Calculated properties

r²SCAN+rVV10 run on orthorhombic ZnAlSbTe in Pmm2 finished: formation energy from the elements = -0.34 eV/atom
HSEsol run on AgMgGaSe3 in Cm finished: ε_s = 8.5
r2SCAN meta-GGA run on triclinic Fe₆As₄O₁₅ in P1̄ finished: maximum local magnetic moment = 3.82 μ_B, spontaneous magnetization = 0.00 T, energetic preference for ferromagnetism over the lowest-lying alternative ordering = -233 meV per magnetic atom
r²SCAN+U run on CsBaCuO2 in Pnma finished: density ρ = 5.41 g/cc, formation energy ΔE_cp relative to the most competing phases = 5 meV per atom
r²SCAN+rVV10 run on (101) orthorhombic Cs₂Te₃ surface in Cmc2₁ finished: surface energy per unit area = 0.28 J/m²
r²SCAN+rVV10 run on monoclinic Cs₂Zn₃SiTe₆ in C2/c finished: net spin moment = 0.00 μB/atom
r²SCAN+rVV10 run on trigonal NaFeAlH₆ in P312 finished: formation energy from the elements = -0.21 eV/atom
r2SCAN meta-GGA run on triclinic Mo₄Al₃Ge₅ in P1 finished: volume = 14.9 Å³/atom